{"formula": "SnTiZr2S5Se3", "case": "two-dimensional (2D) nanosheet", "xc": "SevenNet-0 (machine-learned potential)", "ΔE_mix vs. isostructural 2D Zr2Sn2S5Se3 and 2D Zr2Ti2S5Se3 [meV atom⁻¹]": -2.166}